Calculated properties

Task: estimate the DFT-r2SCAN result for LaY$_3$O$_6$ (Ia$\bar{3}$, #206) (at 600 K).
Answer: wavenumber below which vibrational modes carry 50% of the heat current 51 cm-1 and wavenumber below which vibrational modes carry 90% of the heat current 136 cm-1

Task: estimate the DFT-r2SCAN result for CdO (P63/mmc) (at 300 K).
Answer: wavenumber below which vibrational modes carry 50% of the heat current 50 cm-1 and wavenumber below which vibrational modes carry 90% of the heat current 120 cm-1

Task: estimate the DFT-r2SCAN result for Cs$_2$Ni$_3$S$_4$ (Fmmm, #69) (at 600 K).
Answer: wavenumber below which vibrational modes carry 50% of the heat current 80 cm-1 and wavenumber below which vibrational modes carry 90% of the heat current 178 cm-1

Q: What does r2SCAN+rVV10 give for botallackite (Cu$_2$(OH)$_3$Cl) (at 300 K)?
A: The wavenumber below which vibrational modes carry 50% of the heat current is 60 cm-1 and the wavenumber below which vibrational modes carry 90% of the heat current is 193 cm-1.

Q: What does r2SCAN+rVV10 give for GaGeSb (P$\bar{3}$m1, #164) (at 600 K)?
A: The wavenumber below which vibrational modes carry 50% of the heat current is 43 cm-1 and the wavenumber below which vibrational modes carry 90% of the heat current is 96 cm-1.

Task: estimate the DFT-r2SCAN result for Li$_4$Al$_3$Ge$_3$O$_{12}$Cl (P$\bar{4}$3n, #218) (at 600 K).
Answer: wavenumber below which vibrational modes carry 50% of the heat current 49 cm-1 and wavenumber below which vibrational modes carry 90% of the heat current 95 cm-1

Task: estimate the DFT-r2SCAN result for MnCu$_7$ (Fm$\bar{3}$m, #225) (at 600 K).
Answer: wavenumber below which vibrational modes carry 50% of the heat current 99 cm-1 and wavenumber below which vibrational modes carry 90% of the heat current 178 cm-1

Q: What does DFT-r2SCAN give for Ca$_3$TeO$_6$ (R$\bar{3}$, #148) (at 300 K)?
A: The wavenumber below which vibrational modes carry 50% of the heat current is 66 cm-1 and the wavenumber below which vibrational modes carry 90% of the heat current is 139 cm-1.